Computed values

In the lab, NbI5 (phase not stated) shows a formation enthalpy of -270.3 kJ/mol, or -0.4669 eV/atom (298 K). monoclinic NbI<sub>5</sub> (niobium(V) iodide) (P2<sub>1</sub>/c, No. 14) was studied in r2SCAN+D3(BJ), where its formation energy per atom equals -0.81 eV per atom.
Within PET-MAD-S 1.6 (machine-learned potential), orthorhombic ordered Sr<sub>2</sub>PtCd<sub>3</sub>Al<sub>2.5</sub>Ga<sub>1.5</sub> (Fmm2, No. 42) is found to have a formation energy per atom of -0.41 eV per atom.
monoclinic Mg<sub>5</sub>Pt<sub>2</sub> (C2/c, No. 15) was studied in DFT (r2SCAN), where its formation energy per atom equals -0.65 eV per atom.
Within r2SCAN+D3(BJ), Mo3WSeS7 (Cm) is found to have a formation energy per atom of -1.01 eV per atom.
monoclinic ordered In<sub>0.2</sub>Ga<sub>0.6</sub>Al<sub>0.2</sub>P<sub>0.8</sub>Sb<sub>0.2</sub> (Pm, No. 6) was studied in MACE-MPA-0+D3(BJ) (machine-learned potential), where its formation energy per atom equals -0.30 eV per atom.
Within hybrid DFT (HSE06), MgTi2Ir2 (P4/mbm) (remark: doubtful: it includes the strain energy of another functional's geometry) is found to have a formation energy per atom of -0.81 eV per atom.
tetragonal Mg<sub>4</sub>PdAl (I422, No. 97) was studied in DFT-PBEsol, where its formation energy per atom equals -0.30 eV per atom.
Within DFT-PBEsol, tetragonal BaAu<sub>2</sub>InSn (P4/nmm, No. 129) is found to have a formation energy per atom of -0.59 eV per atom.